First-principles data

Tl2Sr3O6 (Pbam) by HSE → theoretical band gap 1.83 eV
Hf5Ge2Sb2 (Cmce) by r²SCAN → theoretical band gap 0.00 eV
TeSe2 (C2) by evGW0 → theoretical band gap 1.25 eV
Cu8Ga7SbO16 (Cm), no spin by r2SCANh → theoretical band gap 2.30 eV
double perovskite Ca2FeWO6 (P21/c) by r2SCANh → theoretical band gap 1.41 eV
V3S4 (C2/m) by r2SCAN+rVV10 → theoretical band gap 0.00 eV
CuCd2GaSe4 (I-42m) by DD-r2SCANH with spin-orbit coupling → theoretical band gap 1.32 eV
CdSbP (C2) by HSE → theoretical band gap 0.75 eV
hemimorphite (Zn4Si2O7(OH)2·H2O) by HSE → theoretical band gap 5.25 eV
LiSbF6 (R-3) by HSE → theoretical band gap 7.76 eV
Mg4TeSe2S (P-4m2) by HSE → theoretical band gap 2.83 eV
Pb5Nb3O12F (P63/m) by HSE → theoretical band gap 4.51 eV
K2ZnGeTe4 (I-42m) by HSE → theoretical band gap 1.02 eV
MgCr2F12 (P-1) by HSE → theoretical band gap 2.76 eV
PbBi2Se4 (R-3m) by HSE06+D3 → theoretical band gap 0.70 eV; vs expt.: band gap 0.32 eV
BaAu2GeSe4 (C2221) by HSE → theoretical band gap 1.30 eV
Sc15Mo8ReO48 (Fmm2) by HSEsol → theoretical band gap 1.35 eV
RbAlO2 (Fd-3m) by G0W0 with spin-orbit coupling → theoretical band gap 6.62 eV
SbSi15F64 (P-43m) by rev-vdW-DF2 → theoretical band gap 0.59 eV
CdGeSbP (Cc) by HSE → theoretical band gap 0.79 eV
TlSmF4 (Pnma), start: HSE06 by GW (G₀W₀@HSE06) (remark: 4f levels left out) → theoretical band gap 6.46 eV
Ba2Sr2As2O (I4/mmm) by HSE → theoretical band gap 1.19 eV
Mg3Zn12SiSe16 (I-4m2) by r2SCANh → theoretical band gap 0.94 eV
AgCu2TaSe4 (P-42m) by DD-RSH-CAM with spin-orbit coupling → theoretical band gap 2.86 eV